Calculated properties

r2SCAN predicts that fcc neptunium dihydride has an electrons per atom (filled shells, Np 6d) of 2.2, a band centre from the Fermi level (filled shells, Np 6d) of -3.33 eV, an electrons per atom (filled shells, Np 5f) of 4.1, a band centre from the Fermi level (filled shells, Np 5f) of -1.01 eV, an electrons per atom (filled shells, H 1s) of 1.0 and a band centre from the Fermi level (filled shells, H 1s) of -4.85 eV.
r2SCAN gives TiGeSi in No. 43 a shear modulus of 106 GPa, a Young's modulus of 253 GPa, a Poisson ratio of 0.19, a density of 5.53 g/cm³, a hydrostatic bulk modulus of 132 GPa and a universal anisotropy index of 0.31.
r2SCAN gives InNa2RbBr6 in No. 146 a r2SCAN gap without the coupling of 3.28 eV.
r²SCAN+rVV10 predicts that C12H8CdN2O5 in No. 2 has an elastic constant (C45) of 0.0 GPa, an elastic constant (C46) of -0.5 GPa and an elastic constant (C56) of 0.1 GPa.